r2SCAN+rVV10 run on TiSTe (space group No. 12) finished: density of states N(E) averaged over approximately EF ± 0.2 eV = 0.272 states/eV per atom